First-principles data

r²SCAN + SOC predicts that C34H31NO2 (P1) has a SOC-induced valence-band spin splitting of 0.00 meV and a SOC-induced conduction-band spin splitting of 0.00 meV.
r2SCAN predicts that Bi3SbO7 (P-1) has an elastic stiffness C11 of 155 GPa, an elastic stiffness C12 of 43.5 GPa, an elastic stiffness C13 of 57.7 GPa, an elastic stiffness C22 of 109 GPa, an elastic stiffness C23 of 70.9 GPa and an elastic stiffness C33 of 213 GPa.
r2SCAN gives Sr2PdCu (P21/m) an absorption cross section per particle volume (C_abs/V) for a small sphere immersed in water, 400 to 700 nm of 29 μm²/μm³ and an absorption cross section per particle volume (C_abs/V) for a small sphere immersed in water, 700 to 1350 nm of 8.6 μm²/μm³.
r2SCAN gives Al3VHf2 (R-3m) a G of 104 GPa, an E of 245 GPa, a Poisson's ratio ν of 0.18, a D_calc of 7.80 g/cm³, a bulk modulus under hydrostatic loading of 128 GPa and a universal anisotropy factor AU of 0.06.
r2SCAN predicts that Cu6La2P5 (I4/mmm) has a wavelength of the reflectance dip of 580 nm and a dip reflectivity R_dip of 38 %.
r2SCAN predicts that Hf3Fe2Ru (P4/mmm) has a magnetic moment of 0.00 Bohr magnetons per atom.
r2SCAN predicts that BiHf2 (I4/mmm) has a Vzz(Hf) of -7.73 ×10²¹ V/m², an asymmetry parameter of the electric field gradient at Hf of 0.00, an absolute value of eQV_zz/h at the hafnium nucleus of 630 MHz, a max. NQR freq. (Hf) of 135 MHz, a Vzz(Bi) of 24.2 ×10²¹ V/m² and an asymmetry parameter of the electric field gradient at Bi of 0.00.
r²SCAN+rVV10 gives At2Br (C2) a cell volume per atom of 41.6 Å³ per atom.